Computed values

According to r²SCAN with HSE06 band edges, substitutional Rh in diamond-cubic Ge (remark: an unsure finite-size correction; unreliable, as a larger cell changes the relaxation energy greatly; this method missed its lab check on levels) has a relaxation energy (hole capture at charge -1) of 0.24 eV. At the DD-r²SCAN level, a pair made of substitutional Ga on the Hf site and an O monovacancy in HfZrO4 [Pc] (on the O site with 2 Hf + 1 Zr neighbours at a mean 2.11 Å, net spin 1 μB at charge +2 and 0 μB at charge +1) shows a mass-weighted displacement ΔQ between the charge states (+2/+1) of 3.49 amu^½ Å and a largest displacement of an atom between the charge states (+2/+1) of 0.28 Å. According to DFT-r2SCAN, AlAs [F-43m] (in tension along [210], other stresses relaxed) has a stiffness of the softest long-wavelength acoustic wave (at 22.5% tensile strain) of 6.6 GPa. At the HISS level, a Ga vacancy near the interface of Al2SiO5 on GaN(0001) (6.1 Å into the GaN from interface 1, the Ga face, (0001), of GaN against Al2SiO5, at a site bonded to 4 N) (remark: one site in one model; the defect moves or rebonds away from this site; not converged with the cell's size; an unsure charge correction; the same calculation in HSE06 missed its lab check) shows a transition level above valence band of GaN (+4/+3) of 0.56 eV. At the r²SCAN molecular dynamics level, the recoil ejection of HfBr2 from the surface of initially bare monoclinic HfO2(-111), then modified (O replaced by 2 Br: 5.3 per nm²) (kick along the outward normal to the group HfBr2 as a whole, which has 3 Hf-Br and 1 Hf-O bonds to the surface and whose Hf lies 2.07 Å below the highest atom, 1.31 nm² cell at 0 K, one trajectory after a recoil of 12.2 eV, the departing fragment being the kicked atoms with any ligands that hung on them, less any that have broken away) (remark: may be off, as the trajectory didn't conserve energy well) shows a magnetic moment within the departing fragment's atomic spheres (at 220.09 fs) of 0.00 μB, a magnetic moment within the departing fragment's atomic spheres (at 272.49 fs) of 0.00 μB and a magnetic moment within the departing fragment's atomic spheres (at 326.73 fs) of 0.00 μB. At the DFT-HSE06 level, self-trapped holes (a peroxide at charge +2) in amorphous Ga-Zn oxide (Ga:Zn = 1:5) (mean over sites at the top of the valence band) (remark: a learned potential made the glass; not checked against measurements, and a related check on crystals missed) shows a transition level above valence band (+2/0) of 0.70 eV. At the r²SCAN with semicore states level, an O atom (bonded to 3 Ga at 1.84 to 1.91 Å) in amorphous In-Ga-Zn-O (In:Ga:Zn = 1:2:1) (defect-free, quenched sample 5) (remark: such values missed their lab check; a learned potential made the glass) shows a quadrupole coupling C_Q of ¹⁷O of 4.31 MHz. According to HSE06-D3(BJ)//r²SCAN+rVV10, the reaction Ga(C2H5)3(g) → Ga(C2H5)2* + C2H5* (dissociative adsorption; Ga(C2H5)2 goes to the P atom and C2H5 to the In atom) at two bonded surface atoms (bare In and bare P) on (111)A-oriented InP with a clean 2×2 surface (1.80 nm² cell) (remark: r2SCAN+rVV10 missed its lab check on barriers) has an activation barrier (from the adsorbed state) of 0.12 eV, a transition-state energy (relative to the separated reactants) of -1.03 eV, a reverse barrier of 0.80 eV and an overall barrier (largest rise from any state to a later one) of 0.12 eV. At the PBEsol on rescaled r²SCAN geometries level, a free-standing 0.48 nm diameter [110] nanowire of Al3Hf [I4/mmm] (D022 structure, 6 atoms per repeat, as Al4Hf2, 300 K, current along the wire) (remark: not checked against measurements; partly reconstructed from the ideal cut) shows a ballistic conductance (Fermi level shifted by -0.2 eV) of 2.41 G₀, a ballistic conductance (Fermi level shifted by -0.1 eV) of 1.72 G₀, a ballistic conductance (Fermi level shifted by +0.1 eV) of 1.69 G₀ and a ballistic conductance (Fermi level shifted by +0.2 eV) of 1.58 G₀. According to RPBE//rev-vdW-DF2, H elimination from Mo((CH3)3CN)2Cl2* to Mo(CH3C(CH2)(CH3)N)((CH3)3CN)Cl2* + H* on the Zn-covered (14.3 per nm²) (110) face of molybdenum (1.75 nm² cell) (remark: an adsorbed state may be short-lived; the reactant is unbound in this method, so this means little) has an activation barrier from the adsorbed reactant of 1.95 eV. According to DFT-r2SCAN, substitutional Na on the Ni site in Ni2Al3 [P-3m1] has a Bader charge of Na of 0.68 e, a magnetic moment of Na of 0 μB, a relaxation volume of 14.1 Å³, a shortest Na-Al distance of 2.52 Å and a shortest Na-Ni distance of 2.80 Å. According to HSE06 on r²SCAN geometries, an H atom (of a hydroxyl; nearest O at 0.983 and 2.06 Å; its O has Zn at 2.00 Å (which has 4 O), In at 2.26 Å (5 O), In at 2.40 Å (5 O)) at interstitial H (charge +1; as a hydroxyl; nearest metals Zn at 2.6 Å, In at 2.7 Å, In at 3.0 Å, In at 3.0 Å and In at 3.0 Å) in amorphous In-Ga-Zn-O (In:Ga:Zn = 2:1:1) (remark: such values missed their lab check, which had only other elements; a learned potential made the glass; includes a lasting rearrangement of the glass) has a quadrupole coupling C_Q of ²H of 0.245 MHz and a field-gradient asymmetry η of 0.05. According to PBEsol ΔSCF on r²SCAN+rVV10 geometries, a C atom (bonded to 3 H and C, and to Ru of the surface) of intact adsorbed Hf(MeCp)2Me(OMe) on clean Ru(0001) (coverage 0.63 per nm²) (remark: its lab check passed, but had no case like this; partly dissociated, with a bond stretched by over 18%; at best metastable, as a reacted form is lower) has a core-level C 1s binding energy (from the Fermi level, calibrated to one measured line) of 284.34 eV. At the optB88-vdW//rev-vdW-DF2 level, the reaction SiH2I2* → SiHI2* + H* on Si-terminated CoSi2(111) precovered with 3.4 acac per nm² (1.49 nm² cell, acac: acetylacetonate) (remark: the same calculation in rev-vdW-DF2 missed its lab check on clean surfaces' barriers; the surface itself rearranges; the layer rearranges into a lower form than its reference; the layer has a lower arrangement that the search missed; counts from the reactant's rearranged layer; the top may be too high, as its layer is in a higher form than the reactant's) shows an activation barrier from the adsorbed reactant of 0.84 eV. According to r²SCAN+rVV10, layered hexagonal ZnO, held flat, with La substituted on 4.17% of cation sites and 2.08% of cation sites left vacant for charge compensation (stress-free, one quasi-random Zn45La2O48 cell) has a mean Bader charge of Zn of 1.30 e, a mean Bader charge of La of 2.06 e and a mean Bader charge of O of -1.31 e. At the HISS level, an O vacancy near the interface of SiO2 on Si3N4 (model 2) (4.2 Å into the amorphous SiO2 from interface 1, at a site bonded to 2 Si) (remark: one site in one model; the same calculation in HSE06 missed its lab check) shows an effective correlation energy U (charge +1) of -3.44 eV. At the rev-vdW-DF2 level, SiHCl3* → SiHCl2* + Cl* on the Si-terminated NbSi2(10-12) surface with 3.9 N(CH3)2/nm² preadsorbed (1.53 nm² cell) (remark: the barrier may be too low, as DFT didn't follow the whole path) shows a Si-Cl distance in the transition state (breaking bond) of 2.64 Å, a magnitude of the transition state's imaginary frequency (rigid slab) of 131 cm-1, a net Bader charge on the adsorbate in the transition state of -0.69 e and a zero-point correction to the forward barrier of -0.06 eV. According to DFT-HSE06, polar Pca2₁ HfO2 with cation-site fractions of 6.25% La and 3.12% W (stress-free, one quasi-random Hf29La2WO64 cell) (remark: not checked against measurements) has a mean optical permittivity of 4.45. According to r²SCAN+rVV10, the reaction Zr* + 4 F* + 2 H2(g) → Zr vacancy + ZrH2F2(g) + 2 HF(g) at a top Zr atom (originally bonded to 6 F) on β-ZrF4(-111) (1.80 nm² cell) (remark: this method missed its lab check on which materials etch) has an overall reaction energy per atom removed of 7.37 eV. At the rev-vdW-DF2 level, the reaction Cu(CH3)* + H* → Cu* + CH4* on Al/Cu-terminated θ-CuAl2(101) shows a Cu-C distance in the transition state (breaking bond) of 2.09 Å, a C-H distance in the transition state (forming bond) of 1.77 Å, a magnitude of the transition state's imaginary frequency (rigid slab) of 834 cm-1, a net Bader charge on the adsorbate in the transition state of -0.87 e and a zero-point correction to the forward barrier of -0.03 eV. At the HISS level, an As vacancy with 2 added H near the interface of Al2O3 on As-terminated GaAs(001) (0.7 Å into the GaAs from interface 1, the upper As-terminated (001) face of GaAs against Al2O3) (remark: one site in one model; includes a wider rearrangement of the stack; the defect moves or rebonds away from this site; not checked against measurements) shows a binding energy (positive if bound) relative to 2 free H atoms (charge -1 before and after) of 5.68 eV, a binding energy (positive if bound) relative to 2 free H atoms (Fermi level at mid-gap of GaAs) of 5.68 eV and a binding energy (positive if bound) relative to 2 free H atoms (Fermi level at the CBM of GaAs) of 5.68 eV. According to binary-encounter-Bethe (BEB) theory on Hartree-Fock orbitals with an ωB97M-V threshold, gaseous SnH2(OH2) (name: aquadihydridotin) (remark: this method missed its lab check) has a peak total electron-impact ionization cross section of 7.81 Å². At the HISS level, Cl on O's site in amorphous In-Ga-Zn oxide (In:Ga:Zn = 3:2:1) (at an O site originally bonded to Ga at 1.84 Å, In at 2.08 Å, In at 2.11 Å) (remark: a learned potential made the glass; not checked against measurements; one site in one model; a lower form exists; it settled at another place or with other bonds; includes a lasting rearrangement of the glass) shows a Fermi level, counted upwards from the conduction band minimum, at which the ion takes two electrons and parts into a neutral O vacancy and a distant ion (charge +1) of 0.67 eV. According to r²SCAN ΔSCF, a Ga atom (neighbours O at 1.83, 1.84, 1.86 and 1.87 Å; nearest metal Ga at 2.88 Å; 2.1 Å from the defect) at an O vacancy (charge +2; the missing O was bonded to 4 Ga; nearest metals Ga at 2.0 Å, Ga at 2.1 Å, Ga at 2.3 Å, Ga at 2.4 Å and Ga at 3.6 Å) in amorphous Ga-Zn mixed oxide with a molar Ga-to-Zn ratio of 5:1 (remark: not checked against measurements; a learned potential made the glass; without the cell's charged background, about 0.2 eV higher per unit of positive charge) has a core-level Ga 2p binding-energy shift (relative to its element's mean in the defect-free film) of 0.58 eV. According to r²SCAN with HSE06 band edges, Ti in an interstitial position in zinc-blende ZnS [F-43m] (in the growth that favours it most, with chemical potentials relative to the elements of -1.35 eV for Ti) (remark: a lower state may be missing; the guest may have taken a host atom's site; not checked against measurements) has a formation energy with Fermi level at valence band top (charge 0) of 4.61 eV. According to RPBE ΔSCF on r²SCAN+rVV10 geometries, a C atom (in C6H14N; bonded to H, N and 2 C; one of 2 alike) of the adsorbed product of the step SiH3(NiPr2) → SiH3* + NiPr2* on bare Al(111) (coverage 0.91 per nm²) (remark: not checked against measurements; the product may have lower forms) has a core-level C 1s binding-energy shift (relative to C bonded to H, N and 2 C in gaseous SiH3(NiPr2), after adding the adsorbate-free surface's work function) of -1.83 eV. At the PBEsol ΔSCF on HSE06 geometries level, an O atom (bonded to 1 Si at 1.57 Å and 1 Al at 1.90 Å with an angle of 151°; bonded to the added Si; 0.4 Å into the amorphous Al2O3 from the interface) at a Ga dangling bond (backed by two As and one O) with Si in place of the Ga (charge +2; 0.9 Å into the In0.5Ga0.5As from the interface) in a stack of Al2O3 film on a cation-terminated (001) In0.5Ga0.5As substrate (remark: atoms' shifts narrowly missed their lab check; one small model of the interface; the alloy is an ordered stand-in; includes a wider rearrangement of the stack; the defect has rebonded away from its first site) shows a core-level O 1s binding-energy shift (relative to the mean line inside the amorphous Al2O3 without the defect) of 0.22 eV, an initial-state part of the O 1s shift (relative to the mean line inside the amorphous Al2O3 without the defect) of 1.65 eV and a final-state (screening) part of the O 1s shift (relative to the mean line inside the amorphous Al2O3 without the defect) of -1.43 eV. According to DFT-r2SCAN, an SnS-type monolayer of SiGeSeTe (Si and Te above, Ge and Se below) (in a form with no polar shift, on the polar form's lattice) (remark: not checked against measurements; the gap closes away from the polar form, so it's sensitive to the k-mesh) has an energy relative to the polar form of 339.96 meV per 4-atom cell. According to r²SCAN+rVV10, a bilayer of PtSSe (S-Pt-Se from the bottom) on GaS in AbbA CbA stacking (sites lettered from the bottom, anions in capitals, strained to a common lattice) (remark: not checked against measurements) has a valence band maximum relative to the vacuum above (at 0.23 of the way from Γ to K) of -5.473 eV, a share of the valence band maximum on layer 1 from the bottom of 43 %, a share of the valence band maximum on layer 2 from the bottom of 57 %, a conduction band minimum relative to the vacuum above (at 0.77 of the way from Γ to K) of -4.112 eV, a share of the conduction band minimum on layer 1 from the bottom of 2 % and a share of the conduction band minimum on layer 2 from the bottom of 98 %. At the DFT-r2SCAN level, a Zn atom (neighbours O at 1.90, 1.94, 1.98 and 2.06 Å; nearest metal Ga at 2.74 Å; 2.34 Å from the defect) at interstitial H (charge +1; as a hydroxyl; nearest metals Zn at 2.3 Å, Zn at 2.4 Å, Zn at 2.5 Å, Ga at 2.6 Å and In at 2.9 Å) in amorphous InGaZnO4 cooled from the melt at 3 K/ps (remark: such values missed their lab check; a learned potential made the glass; includes a lasting rearrangement of the glass) shows a quadrupole coupling C_Q of ⁶⁷Zn of 22.6 MHz and a field-gradient asymmetry η of 0.68. At the transition-state theory on HSE06-D3(BJ)//r²SCAN+rVV10 with a CCSD(T) cluster correction level, the etch step (*O)2SiF2 + SF4(g) → (*O)SiF3 + *OSF3 (SF4 breaking the Si-O back bond; once the site has reacted with 1 HF) on amorphous SiO2 with 4.1 OH per nm² (at the Si that starts bonded to F at 1.57, F at 1.58, O at 1.59 and O at 1.61 Å, whose 1.61 Å bond breaks, 1.45 nm² cell) (remark: r2SCAN+rVV10 missed its lab check on barriers; a higher saddle may lie on the way; a lower path may exist; one patch of a glass that a learned potential made; one site of one small amorphous model; the surface is metastable, as it has a lower form) shows a log10 of the rate of crossing the barrier in s⁻¹ (from the gas at 1 Torr, per free site, 25 °C) of -4.9, a log10 of the rate of crossing the barrier in s⁻¹ (from the gas at 1 Torr, per free site, 250 °C) of -2.6, a log10 of the rate of crossing the barrier in s⁻¹ (from the gas at 1 Torr, per free site, 600 °C) of -1.2, a log10 of the rate constant of crossing the barrier in s⁻¹ (from the adsorbed state, 25 °C) of -2.6, a log10 of the rate constant of crossing the barrier in s⁻¹ (from the adsorbed state, 250 °C) of 3.3 and a log10 of the rate constant of crossing the barrier in s⁻¹ (from the adsorbed state, 600 °C) of 6.4. At the rev-vdW-DF2 level, SiCl2N(CH3)2 adsorbed on the ScSi (010) face terminated by scandium and silicon (c axis shortest, b axis longest) (remark: some starts fell apart, so it may be short-lived) shows a longest Si-Cl bond length within the adsorbate of 2.51 Å.